Computed values

r2SCAN+rVV10 run on ThMnCN in Pnma finished: total magnetic moment per atom = 0.00 μB/atom
r²SCAN run on Fe₄TiP₂ in #136 finished: total magnetic moment per atom = 1.30 μB/atom
r2SCAN+rVV10 run on cesium monoantimonide in #19 finished: total magnetic moment per atom = 0.00 μB/atom
r2SCAN+U run on MnRbF₄ in #12 finished: total magnetic moment per atom = 0.67 μB/atom
r²SCAN run on Rb2TcOF4 in P4/mmm finished: total magnetic moment per atom = 0.00 μB/atom
r²SCAN run on stannite-type InMn₂CuSe₄ in #121 finished: total magnetic moment per atom = 0.00 μB/atom
r²SCAN run on OsYSr₂O₆ in #14 finished: total magnetic moment per atom = 0.00 μB/atom
r2SCAN+rVV10 run on RaSiO₂S in #19 finished: total magnetic moment per atom = 0.00 μB/atom
optB86b-vdW run on PdSeS in #4 finished: total magnetic moment per atom = 0.00 μB/atom
r²SCAN run on SrLuAlO4 in C2/m finished: total magnetic moment per atom = 0.00 μB/atom
HSE run on orthorhombic aluminium tungstate finished: total magnetic moment per atom = 0.00 μB/atom
GGA-PBE run on VTa₂B₂ in #127 finished: total magnetic moment per atom = 0.00 μB/atom
r2SCAN+rVV10 run on VCrAs₂O₆ in #163 (remark: the magnetic order is undecided) finished: total magnetic moment per atom = 0.00 μB/atom
r²SCAN run on Al₈Mn₄Eu in #139 (remark: the magnetic order is undecided) finished: total magnetic moment per atom = 0.35 μB/atom
r2SCANh run on NbRhBa₂O₆ in #225 finished: total magnetic moment per atom = 0.00 μB/atom
r2SCAN+rVV10 run on ordered Mg₀.₇₅Cd₀.₂₅Se in #38 finished: total magnetic moment per atom = 0.00 μB/atom